r²SCAN gives BaPdGa3 (space group Cmcm) a C_abs/V of a small sphere in water (400–700 nm) of 22 μm²/μm³ and a C_abs/V of a small sphere in water (700–1350 nm) of 5.0 μm²/μm³.